Computed values

HSE06 hybrid DFT predicts that a near-interface V_Ga for SiO2 on polar-face GaN (in GaN, 5.9 Å from interface 1 (GaN (0001), Ga face, against SiO2), 4 N neighbours) (remark: one site in one model; a metastable level; the defect moves or rebonds away from this site; not converged with the cell's size; an unsure charge correction; this method missed its lab check) has a transition level above valence band of GaN (+3/0) of 0.86 eV.

TASK predicts that O on N's site with added H near the interface of Si3N4 on the polar faces of GaN (6.0 Å inside GaN from interface 2, Si3N4/GaN on the (000-1) N face) (remark: one site in one model; one charge is only metastable; the same calculation in HSE06 missed its lab check) has a transition level above valence band of GaN (+2/+1) of 3.63 eV.